First-principles data

a germanium dangling bond back-bonded to three germanium atoms near the interface of GeO2 with Ge(001) (1.5 Å into the Ge from interface 2, total charge 0, reaction: Ge• + HCl → Ge-Cl + H) was studied in r2SCAN meta-GGA (remark: one path at one site in one model; the released atom ends up bonded, not free; an end point may not be fully relaxed; more than one step, with one saddle converged; the path dips below its start; the reactants have a lower arrangement; only H's modes are counted, with one too many at the saddle; not checked against measurements), where its zero-point energy of the transition state minus that of the reactant state, with hydrogen equals -0.067 eV, its zero-point energy correction to the forward activation energy, with deuterium equals -0.047 eV, its zero-point contribution to the barrier of the back reaction with hydrogen equals -0.065 eV, its zero-point contribution to the barrier of the back reaction with deuterium equals -0.046 eV, its ΔZPE of reaction for H equals -0.002 eV and its ZPE correction to ΔE_rxn with D in place of H equals -0.001 eV.